Simulation summary

Task: estimate the r2SCAN meta-GGA result for ScMn2AlC (P4/mmm) (remark: doubtful: the cell and its end members may not have kept one structure).
Answer: mixing energy relative to Mn3AlC and Sc3AlC in the Pm-3m structure 78.61 meV atom⁻¹